First-principles data

Crystal & System & Theory & Remark & Shift in O 1s binding energy from O bonded to C in gaseous hexacarbonylmolybdenum [eV] & Initial-state part of the O 1s shift (relative to O bonded to C in gaseous hexacarbonylmolybdenum) [eV] & Final-state (screening) part of the O 1s shift (relative to O bonded to C in gaseous hexacarbonylmolybdenum) [eV] \\
\hline
amorphous HfO2 with 6.7 F per nm² & O atom (bonded to C, and to Hf of the surface) of intact adsorbed Mo(CO)6, coverage 0.84 per nm² & r2SCAN ΔSCF on r2SCAN+rVV10 geometries & not checked against measurements; one small patch, and a learned potential made the glass; the surface is metastable, as it has a lower form & -0.01 & 0.99 & -1.00 \\